Calculated properties

crystal; symmetry; system; method; theoretical VBM–CBM gap [eV]
ordered Hf0.75Ti0.25O2; C2/m; -; GW (G0W0@r²SCAN); 4.35
CsCl-type RhIn; Pm-3m; -3% biaxial strain parallel to (001); HSE; 0.00
ScBiS3; P21/m; -; WC; 0.98
SrCu2Zn; R-3m; -; HSE03+SOC; 0.00